BEEF-vdW gives neutral Cu on the Pd site in PtPdCu6 (P4/mmm) (32-atom simulation cell) a density of states within about 0.4 eV of the Fermi level of 0.350 states/eV per atom. r2SCAN+D3(BJ) gives a neutral vacant Sn site (4-fold site) in Sn2In3AuS8 (R3m) (28-atom simulation cell) a density of states within about 0.4 eV of the Fermi level of 0.225 states/eV per atom. DFT-LDA gives neutral Ta on the Ti site (next to 4 Ge and 6 Si) in Ti3TaGe2Si6 (C222) (48-atom simulation cell) a density of states within about 0.4 eV of the Fermi level of 0.291 states/eV per atom. mTASK predicts that Zr3N2 (C2/m) has a density of states within about 0.4 eV of the Fermi level of 0.375 states/eV per atom. r2SCAN+SOC gives Ta substituting for V in V3Cr4 (R-3) (1 in 12) a density of states within about 0.4 eV of the Fermi level of 0.857 states/eV per atom. HSE06 hybrid DFT gives a neutral vacant Cu site (site 4 of 4) in Cu8In3Sn (Cm) (36-atom simulation cell) a density of states within about 0.4 eV of the Fermi level of 0.187 states/eV per atom. GGA-PBEsol gives Bi substituting for Sb in Ba3NiSb2O9 (P-3m1) (1 in 4) a density of states within about 0.4 eV of the Fermi level of 0.187 states/eV per atom, a spin polarisation near the Fermi level of -51.09 %, a net spin moment of the cell of 2.026 μB and a largest spin moment on one atom of 1.572 μB. rMS-RPBEl predicts that substitutional Zn on the Ag site in Cr2AgS4 (I4_1/amd) (on 1 of 4 sublattice sites) has a density of states within about 0.4 eV of the Fermi level of 0.339 states/eV per atom, a spin polarisation near the Fermi level of 68.79 %, a net spin moment of the cell of 21.23 μB and a largest spin moment on one atom of 2.888 μB. mBEEF predicts that Ni9Si2Sb (P4/mmm) has a density of states within about 0.4 eV of the Fermi level of 0.607 states/eV per atom. GGA-PBEsol predicts that Ge substituting for Ga in NbAgGa2 (P4/mmm) (1 in 16) has a density of states within about 0.4 eV of the Fermi level of 0.372 states/eV per atom. GGA-PBEsol predicts that iridium monoboride (P-6m2) has a density of states within about 0.4 eV of the Fermi level of 0.345 states/eV per atom. r2SCAN-L gives a neutral vacant Si site (site 2 of 2) in Ti2Si (P31m) (27-atom simulation cell) a density of states within about 0.4 eV of the Fermi level of 0.828 states/eV per atom. HSE06+D3(BJ) gives neutral S on the Pt site (site 2 of 4) in Pt4S4Se3Te (Pm) (24-atom simulation cell) a density of states within about 0.4 eV of the Fermi level of 0.092 states/eV per atom. AM05 predicts that Ta2NbWRu2 (Cmmm) has a density of states within about 0.4 eV of the Fermi level of 0.762 states/eV per atom. OFR2 gives Cu7Zn (Fm-3m) a density of states within about 0.4 eV of the Fermi level of 0.292 states/eV per atom. DFT-LDA predicts that CoPtNi2Al4 (P4mm) has a density of states within about 0.4 eV of the Fermi level of 0.468 states/eV per atom, a spin polarisation near the Fermi level of 2.37 % and a largest spin moment on one atom of 0.266 μB. r2SCAN meta-GGA predicts that a neutral vacant Ag site (8-fold site) in BaAg3In4 (P4/mmm) (32-atom simulation cell) has a density of states within about 0.4 eV of the Fermi level of 0.437 states/eV per atom. HSE06 hybrid DFT gives PtSbTe (P2_13) a density of states within about 0.4 eV of the Fermi level of 0.394 states/eV per atom. MS-B86bl gives In substituting for Ti (site 1 of 2) in NbWTi2O8 (Pmmm) (1 in 6) a density of states within about 0.4 eV of the Fermi level of 0.474 states/eV per atom. vdW-DF-cx gives substitutional Mg on the Zn site in Sr2Ag3Zn (Fmmm) (on 1 of 6 sublattice sites) a density of states within about 0.4 eV of the Fermi level of 0.505 states/eV per atom. r2SCAN meta-GGA predicts that substitutional Sb on the Se site (next to 1 Mo and 2 Ti) in a sheet of Ti2ZrMoSe8 (on 1 of 16 sublattice sites) has a density of states within about 0.4 eV of the Fermi level of 0.260 states/eV per atom, a spin polarisation near the Fermi level of 28.10 %, a net spin moment of the cell of 3.168 μB and a largest spin moment on one atom of 1.793 μB. SCAN gives a neutral vacant Pd site in Pd3TlH (Pm-3m) (40-atom simulation cell) a density of states within about 0.4 eV of the Fermi level of 0.136 states/eV per atom. vdW-DF2 predicts that a neutral vacant Zn site (5-fold site) in CaZn2Sn2 (P4/nmm) (30-atom simulation cell) has a density of states within about 0.4 eV of the Fermi level of 0.295 states/eV per atom. HSE06 hybrid DFT predicts that Ir4CuAl3 (Fmmm) (remark: doubtful) has a density of states within about 0.4 eV of the Fermi level of 0.225 states/eV per atom.